We ran DFT (r2SCAN) on Mg on Zr's site in monoclinic ZrO2 in P21/c (charge -2, atom: Zr with 7 O at 1.98 to 2.33 Å, 3.8 Å from the defect) and found that its net Bader charge on Zr in the ground state is 2.63 e and its Δq_Bader(Zr) relative to the pristine bulk is -0.03 e.